- Ge3Si3N8 in P-6: r²SCAN+D3(BJ) V/N 11.2 A^3/atom